DFT results

DFT (PBE) predicts that Co2AlBi (P2_1) (remark: doubtful) has a density of states N(E) averaged over approximately E_F ± 0.2 eV of 0.592 states/eV per atom.
DFT (PBEsol) gives Pt4Na7Sb (R3m) (at the lattice parameters of Pt4Bi7Sb) a mean nearest-neighbour distance of 2.690 Å and a mean distance d_avg of the 4 nearest atoms from the Na site of 2.937 Å.
DFT-LDA predicts that Sr2HfTiO6 (I4/m) (ε_biax = +2.4% in the (110) plane) has an atomic volume of 12.7 A^3/atom.
DFT (PBE) predicts that a sheet of GeSSe has a mean nearest-neighbour distance of 2.483 Å, a distance between the outermost atomic planes of 3.080 Å, a lattice parameter a of 3.545 Å, a cell parameter along the b axis of 6.109 Å and a mean distance d_avg of the 6 nearest atoms from the Ge site of 2.507 Å.
DFT (PBE) predicts that rock-salt KCl (Fm-3m) has an ε(0) of 5.6. In experiments on KCl (Fm-3m), the static permittivity is 4.84 (NaCl type).
SevenNet-0 (machine-learned potential) predicts that SnGe9 (R3m) has a heat of formation of 0.02 eV per atom.
PET-MAD-S 1.6+D3(BJ) (machine-learned potential) gives Ba3Y2S6 (I4/mmm) (remark: doubtful: the cell is unstable against strain in DFT) a C44 of 12.54 GPa.
DFT (PBE) predicts that ZnHgSSe (P3m1) (at a pressure of 0.5 GPa) has an atomic volume of 25.0 A^3/atom.